crystal & symmetry & system & experiment & theory & remark & result \\
\hline
Co$_{5}$Ti & Amm2, no. 38 & - & - & GAM & doubtful & electronic DOS in a window of about ±0.4 eV centered on the Fermi energy 1.250 states/eV per atom; spin polarization around the Fermi energy -62.37 %; highest spin magnetic moment among all atomic sites 1.568 μB \\
Mg$_{2}$GeO$_{4}$ & Fd-3m, no. 227 & at 9 GPa & Mg2GeO4 (spinel, Fd-3m): a = 8.255 Å (high-pressure form); Mg2GeO4 (spinel, Fd-3m) at ambient pressure: density = 4.389 g/cm³ (single crystal, 298 K) & PBEsol & - & unit cell dimension a 8.131 angstrom; D$_{calc}$ 4.578 g/cc; mean nearest-neighbor separation 1.843 angstrom; min. Mg–1NN distance 2.027 angstrom; longest Mg bond length in the first coordination shell 2.027 angstrom; volumetric change -4.647 % \\